DFT results

* ordered Rb0.8K0.2F [I4/m, No. 87]: r²SCAN volume 22 Å³/atom
* Ba2OS [Pmn21, No. 31]: r2SCAN+rVV10 mean atoms-in-molecules (AIM) basin volume for Ba 26.7 Å3, mean atoms-in-molecules (AIM) basin volume for O 19.6 Å3, mean atoms-in-molecules (AIM) basin volume for S 34.7 Å3
* K3AuPb4 [Pmmn, No. 59]: r²SCAN formation energy per atom -0.4 eV per atom
* Mg2Ru5P3 [Cmc21]: r²SCAN DOS at E_F 0.37 per eV per atom
* Y2HfCo2 [Immm, No. 71]: r²SCAN magnetization M 0.0 μ_B/atom
* ferrous tetrafluoroborate (Fe(BF4)2) [C2/m, No. 12]: HSE06 largest sphere-integrated Fe moment magnitude 3.49 μ_B
* AcAlMoO6 [P312, No. 149]: r²SCAN formation energy per atom -3.0 eV per atom
* WCrIr6 [P-6m2, No. 187]: r²SCAN real dielectric function ε_1(633 nm) 14, imaginary dielectric function ε_2(633 nm) 35